Simulation summary

amorphous InGaZnO4 capped with amorphous SiO2 (model no. 2), O atom (bonded to 1 Zn at 2.03 Å and 2 In at 2.09 to 2.10 Å; 2.6 Å from the defect's centre; 3.1 Å into the amorphous InGaZnO4 from the interface) at a Ga vacancy with added H (charge 0; 1.3 Å into the amorphous InGaZnO4 from the interface) in a stack
functional: HSE06 ΔSCF
remark: atoms' shifts narrowly missed their lab check; one small model of the interface; includes a wider rearrangement of the stack; atoms move off their sites
O 1s CLS vs. the same atom with the defect absent: -0.30 eV